Calculated properties

| Formula | Space group | System | Functional | Remark | Result |
|---|---|---|---|---|---|
| carbon (C) | Fd-3m | substitutional antimony atom, neutral charge state, 1 unpaired electron, defect concentration 1 × 10²⁰ cm⁻³ | PBEsol (partly with r2SCAN force constants) + T-matrix and Boltzmann transport | the same calculation in r2SCAN missed its lab check; leaves out scattering by the defect's spin or reorientation; rough, as its electronic state depends on the k-points; the force constants are rough; sensitive to a small gap between the defect's levels | mean inverse phonon lifetime at 4 THz from defect-induced force-constant changes alone 0.32 ns⁻¹; mean inverse phonon lifetime at 6 THz from defect-induced force-constant changes alone 1.9 ns⁻¹; mean inverse phonon lifetime at 8 THz from defect-induced force-constant changes alone 7.9 ns⁻¹; mean inverse phonon lifetime at 12 THz from defect-induced force-constant changes alone 88 ns⁻¹; mean inverse phonon lifetime at 16 THz from defect-induced force-constant changes alone 150 ns⁻¹; mean inverse phonon lifetime at 24 THz from defect-induced force-constant changes alone 100 ns⁻¹ |
| zinc blende Ga0.75Sc0.25N with Gd on 2.08% of the cation sites | - | stress-free, one quasi-random Ga35Sc12GdN48 cell | LDA | not checked against measurements | total energy difference with respect to the wurtzite phase 53.7 meV per formula unit |
| gas-phase reaction InH2(NiPr2) → InH3 + iPrN=CMe2 | - | - | transition-state theory on r2SCAN-D4//PBE0-D3(BJ) | not checked against measurements | log10 of the high-pressure-limit unimolecular rate constant k∞ in s⁻¹ at 200 °C 1.2; log10 of the high-pressure-limit unimolecular rate constant k∞ in s⁻¹ at 300 °C 3.3; log10 of the high-pressure-limit unimolecular rate constant k∞ in s⁻¹ at 400 °C 4.8 |
| (0001) face of bare ruthenium | - | ordered monolayer of the thiol C11H24OS (R-SH → RS* + ½ H2, R = 11-hydroxyundecyl), molecules packed at 3.97 per nm², 1 to a cell | optB88-vdW on rev-vdW-DF2 geometries | not checked against measurements | reaction energy per molecule relative to the uncoated surface and gas-phase molecules (negative = favorable) -3.37 eV |